Simulation summary

Within harmonic transition-state theory on optB88-vdW//rev-vdW-DF2, the reaction H2* → 2 H* on Ru(0001) precovered with 6.9 CH3 per nm² (1.02 nm² cell) (remark: the same calculation in rev-vdW-DF2 missed its lab check on clean surfaces' barriers) is found to have a log10 of the site-normalized backward rate constant in s⁻¹ at unit coverages, 300 °C of 11.2 and a log10 of the unblocked reaction probability per gas-surface encounter at 300 °C (no blocking by the layer) of 0.0.

Within harmonic transition-state theory on r2SCAN+rVV10//rev-vdW-DF2, the reaction SiH2I2* → SiH2I* + I* on Ni-terminated δ-Ni2Si(100) (axes b < a < c) precovered with 5.7 Cl per nm² (1.05 nm² cell) (remark: the same calculation in rev-vdW-DF2 missed its lab check on clean surfaces' barriers) is found to have a log10 of the site-normalized backward rate constant in s⁻¹ at unit coverages, 300 °C of -1.8 and a log10 of the unblocked reaction probability per gas-surface encounter at 300 °C (no blocking by the layer) of 0.0.

the reaction Si2Cl6* → SiCl2SiCl3* + Cl* on Si-terminated Mo5Si3(110) was studied in harmonic transition-state theory on RPBE//rev-vdW-DF2, where its log10 of the site-normalized backward rate constant in s⁻¹ at unit coverages, 300 °C equals 0.4 and its log₁₀ of the surface reaction probability per collision from the gas phase at 300 °C equals -14.3.

SiHCl3* → SiHCl2* + Cl* on Co/Si-terminated CoSi(100) with 8.5 Cl/nm² preadsorbed (surface cell area 1.17 nm²) was studied in harmonic transition-state theory on optB88-vdW//rev-vdW-DF2 (remark: the same calculation in rev-vdW-DF2 missed its lab check on clean surfaces' barriers; the surface itself rearranges; the layer rearranges into a higher form than its reference, and a lower one may exist; the saddle has no imaginary mode on a rigid slab), where its log10 of the site-normalized backward rate constant in s⁻¹ at unit coverages, 300 °C equals 4.9.

Within harmonic transition-state theory on r2SCAN+rVV10//rev-vdW-DF2, the reaction RhCp(CO)2* → RhCp(CO)* + CO* on Rh(100) (remark: the same calculation in rev-vdW-DF2 missed its lab check on barriers; a ligand is bound by another atom than usual; an adsorbate's ring lies on the surface, and has nearly left its metal) is found to have a log10 of the site-normalized backward rate constant in s⁻¹ at unit coverages, 300 °C of 7.6.

the surface reaction WF6* + Al* ⟶ WF5* + AlF* on the W(110) slab was studied in harmonic transition-state theory on optB88-vdW//rev-vdW-DF2 (remark: the same calculation in rev-vdW-DF2 missed its lab check on barriers; the saddle is only one stage's, and another may be higher; DFT didn't follow the whole path), where its log10 of the site-normalized backward rate constant in s⁻¹ at unit coverages, 300 °C equals -12.2.

Within harmonic transition-state theory on RPBE//rev-vdW-DF2, the reaction Ir(CH2CHCHCH2)(Cp)* → Ir(cyclo[CCHCHCHCH])(CH2CHCHCH2)* + H* on Ir(211) (remark: an adsorbate's ring lies on the surface, and has nearly left its metal) is found to have a log10 of the site-normalized backward rate constant in s⁻¹ at unit coverages, 300 °C of -7.7.

Mo(NH3)Br3* → Mo(HBr)(NH2)Br2* on the Mo/N-terminated β-Mo2N(001) surface was studied in harmonic transition-state theory on r2SCAN+rVV10//rev-vdW-DF2 (remark: the same calculation in rev-vdW-DF2 missed its lab check on barriers; the barrier may be too low, as DFT didn't follow the whole path; the barrier may be far too high, as the path may not begin at the reactant's lowest pose), where its base-10 logarithm of the reverse reaction rate constant in s⁻¹ at 300 °C equals 7.3.

Within harmonic transition-state theory on optB88-vdW//rev-vdW-DF2, the reaction H2* → 2 H* on Al-terminated Al3Ta(110) precovered with 15.8 Ta per nm² (1.4 nm² cell) (remark: the same calculation in rev-vdW-DF2 missed its lab check on clean surfaces' barriers) is found to have a log10 of the site-normalized backward rate constant in s⁻¹ at unit coverages, 300 °C of -2.8 and a log₁₀ of the surface reaction probability per collision from the gas phase at 300 °C of 0.0.

Within harmonic transition-state theory on RPBE//rev-vdW-DF2, Mo–Br bond cleavage (MoBr* → Mo* + Br*) on the O-covered (12.1 atoms/nm²) Si termination of tetragonal MoSi2(112) (surface cell area 1.24 nm²) (remark: the surface itself rearranges; the layer rearranges into a higher form than its reference, and a lower one may exist; an adsorbed atom has sunk below the surface; the layer has a lower arrangement that the search missed; may include a further rebuilding of the surface) is found to have a log10 of the site-normalized backward rate constant in s⁻¹ at unit coverages, 300 °C of 3.8.

the reaction Co(acac)2* → Co(acac)* + acac* on Al/Co-terminated CoAl(110) (acac: acetylacetonate) was studied in harmonic transition-state theory on RPBE//rev-vdW-DF2 (remark: the program warned about an electronic state), where its log10 of the site-normalized backward rate constant in s⁻¹ at unit coverages, 300 °C equals 0.7.

Within harmonic transition-state theory on rev-vdW-DF2, hydrogen loss from adsorbed Si2H6 (Si2H6* → SiH3SiH2* + H*) on the Ni/Si-terminated NiSi(010) slab with bulk axes b < a < c (remark: this method missed its lab check on barriers; further bonds break past the saddle) is found to have a log10 of the site-normalized backward rate constant in s⁻¹ at unit coverages, 300 °C of 6.4 and a log₁₀ of the surface reaction probability per collision from the gas phase at 300 °C of 0.0.